C2/m Ni3Sn4(100) on Fddd InOF(100) by r2SCAN+rVV10 (remark: this method failed a lab check: work of separation) → interfacial work of separation 1.89 J/m2
cubic KMgF<sub>3</sub>(100) on anti-Ruddlesden-Popper Ca<sub>4</sub>P<sub>2</sub>O(001) by r2SCAN+rVV10 with HSE06 band edges → band offset VBM(film) − VBM(substrate) -6.00 eV, band offset CBM(film) − CBM(substrate) 1.76 eV
SiGe (Ge content 96.875%)/SiSn (Sn content 6.25%) on Si<sub>0.375</sub>Ge<sub>0.625</sub>(001) by HSE06+SOC → band offset CBM(second layer) − CBM(first layer) -0.570 eV, band offset VBM(first layer) − VBM(second layer) 0.626 eV, calculated band gap E<sub>g</sub> of the first layer 0.729 eV, calculated band gap E<sub>g</sub> of the second layer 0.784 eV
hexagonal HfB<sub>2</sub>(0001) on a trigonal MgCl<sub>2</sub>(0001) substrate by r2SCAN+rVV10 → minimum distance across the interface d<sub>min</sub> 3.31 Å, interface dipole (ID) 0.304 eV
W(110)/ZrO<sub>2</sub>(100) (polar orthorhombic hafnia type) interface by r2SCAN+rVV10 with HSE06 band edges → φ<sub>Bn</sub> 1.41 eV
HfOS [#198] by r2SCAN+rVV10 → theoretical density 8.28 g cm⁻³, signed distance to the hull of all other phases (positive above) -19 meV/atom, atomization energy per atom 7.06 eV atom⁻¹
Ta<sub>3</sub>Mn<sub>3</sub>N (tantalum manganese nitride) [#109] by r2SCAN → theoretical density 12.50 g cm⁻³, signed distance to the hull of all other phases (positive above) -24 meV/atom, atomization energy per atom 5.98 eV atom⁻¹, DOS(E<sub>F</sub>) 0.41 per eV per atom
C2/m Al2O3(100) on F-43m BeTe(110) by r2SCAN+rVV10 → interfacial work of separation 0.264 J/m2, minimum distance across the interface d<sub>min</sub> 1.62 Å, interface dipole (ID) -1.23 eV
I-42d AgInS2(110) on Cmce Bi2TeO6(110) by r2SCAN+rVV10 with HSE06 band edges → band offset VBM(film) − VBM(substrate) 1.79 eV, band offset CBM(film) − CBM(substrate) 0.273 eV
Nb6Ga3N2 [P-31m] by r2SCAN → average volume per atom 15.1 Å^3/atom
fluorite-type NiSi<sub>2</sub>(110) on a cubic AlP(110) substrate by r2SCAN+rVV10 (remark: this method failed a lab check: work of separation) → interfacial work of separation 1.65 J/m2
trigonal MgCl<sub>2</sub>(0001) on cubic GaN(110) by r2SCAN+rVV10 with HSE06 band edges → band offset VBM(film) − VBM(substrate) -2.64 eV, band offset CBM(film) − CBM(substrate) 1.35 eV